Relaxed structures from a DFT study of the reaction SiH3N(CH3)2* → SiH2N(CH3)2* + H* on Ni-terminated δ-Ni2Si(100) (axes b < a < c) precovered with 5.7 CO per nm²

They can include metastable forms and reference structures, such as a clean host or a free molecule. Learned potentials proposed many of the starting structures, and made any amorphous part.

A slab (C6Ni48O6Si24), relaxed in rev-vdW-DF2 with the first 32 atoms held:
84
Lattice="10.2355 0 0 -0.551 10.2207 0 0 0 25" pbc="T T F"
Ni 0.311 1.679 6
Ni 7.85 4.234 6
Ni 5.154 6.789 6
Ni 2.457 9.344 6
Ni 4.737 0.949 6.646
Ni 2.041 3.504 6.646
Ni 9.58 6.059 6.646
Ni 6.883 8.614 6.646
Si 9.008 0.055 6.872
Si 6.311 2.61 6.872
Si 3.615 5.165 6.872
Si 0.918 7.72 6.872
Si 2.542 1.332 7.232
Si -0.155 3.887 7.232
Si 7.384 6.443 7.232
Si 4.687 8.998 7.232
Ni 8.507 2.226 7.459
Ni 5.81 4.782 7.459
Ni 3.114 7.337 7.459
Ni 0.417 9.892 7.459
Ni 6.777 0.401 8.104
Ni 4.081 2.956 8.104
Ni 1.384 5.511 8.104
Ni 8.923 8.067 8.104
Ni 0.762 2.154 8.508
Ni 8.3 4.709 8.508
Ni 5.604 7.264 8.508
Ni 2.907 9.819 8.508
Ni 9.268 0.329 9.154
Ni 6.571 2.884 9.154
Ni 3.874 5.439 9.154
Ni 1.178 7.994 9.154
Si 5.003 1.232 9.3
Si 2.301 3.789 9.321
Si 9.85 6.335 9.321
Si 7.152 8.896 9.301
Si 8.739 2.472 9.745
Si 6.062 5.035 9.735
Si 0.657 10.156 9.735
Si 3.345 7.581 9.794
Ni 2.792 1.603 9.895
Ni 0.068 4.123 9.907
Ni 7.641 6.708 9.895
Ni 4.934 9.258 9.893
Ni 1.789 5.939 10.516
Ni 7.248 0.898 10.664
Ni 4.545 3.493 10.677
Ni 9.433 8.56 10.678
Ni 0.237 1.61 11.08
Ni 7.786 4.156 11.08
Ni 5.173 6.712 11.08
Ni 2.38 9.359 11.08
Ni 4.686 0.897 11.497
Ni 1.977 3.438 11.529
Ni 9.517 5.993 11.53
Ni 6.833 8.561 11.498
Si 6.208 2.51 12.142
Si 8.362 10.167 12.143
Si 2.472 1.277 12.164
Si -0.207 3.833 12.209
Si 3.516 5.063 12.21
Si 7.333 6.37 12.163
Ni 3.053 7.272 12.22
Si 0.822 7.616 12.21
Si 4.618 8.925 12.173
Ni 8.46 2.177 12.597
Ni 5.786 4.736 12.633
Ni 0.373 9.864 12.632
Ni 1.313 5.436 12.859
Ni 6.662 0.282 12.986
Ni 3.973 2.835 13.002
Ni 8.807 7.953 13.003
C 8.64 2.364 14.347
C 6.016 4.917 14.379
C 0.548 10.099 14.378
C 6.428 0.055 14.727
C 3.824 2.558 14.745
C 8.517 7.809 14.744
O 1.193 0.032 15.515
O 8.746 2.479 15.488
O 6.175 5.011 15.514
O 3.72 2.368 15.874
O 8.308 7.717 15.871
O 5.711 10.119 15.854
